crystal, symmetry, system, method, result
hafnon (HfSiO4), -, fluorine in an interstitial position, DD-RSH-CAM, triple donor level (3+/2+) above Ev 0.42 eV; triple donor level (3+/2+) below Ec 8.50 eV; double donor level (2+/+) above Ev 1.86 eV; double donor level (2+/+) below Ec 7.06 eV; transition level (+/-) above Ev 3.43 eV; transition level (+/-) below Ec 5.48 eV
NaZnPO4, P2_1/c, "chlorine replacing oxygen, site 4e at 0.31 0.64 0.09", DFT-HSE06, transition level (+/-) above Ev 3.81 eV; transition level (+/-) below Ec 2.06 eV